{"formula": "ZnInF6", "sg": "R-3", "xc": "DFT-r2SCAN", "rms displacement of Zn along c at 298 K [angstrom]": 0.087, "Zn RMS displacement ⊥ c at 298 K [angstrom]": 0.096, "rms displacement of In along c at 298 K [angstrom]": 0.089, "In RMS displacement ⊥ c at 298 K [angstrom]": 0.101, "rms displacement of F along c at 298 K [angstrom]": 0.132, "F RMS displacement ⊥ c at 298 K [angstrom]": 0.128}